Formula & Symmetry & System & Method & Remark & Specific surface energy [J m-2] \\
\hline
HgGaAlGeP$_{4}$ & P2$_{1}$ & (100)-oriented surface & r2SCAN & - & 0.64 \\
RbSbS$_{2}$ & C2/c & (22-3)-oriented surface & r2SCAN+rVV10 & perhaps lowered by a distortion & 0.29 \\
FeCrO3 & R3c & (01-12) surface & r2SCAN+U & - & 1.51 \\
Ga$_{4}$Si$_{3}$P$_{3}$N$_{13}$ & P-43n & (211)-oriented surface & r2SCAN & may be polar & 2.22 \\
V$_{2}$NH & P-3m1 & (01-11)-oriented surface, differently terminated & PBEsol & - & 1.16 \\
YSc$_{2}$Zr$_{2}$N$_{5}$ & R-3m & (10-17)-oriented surface & r2SCAN & - & 1.70 \\
KIn$_{3}$Cl$_{6}$ & Pmc2$_{1}$ & (100)-oriented surface & r2SCAN+rVV10 & - & 0.06 \\
α-SnSe & Pnma & (100) surface & r2SCAN & - & 0.14 \\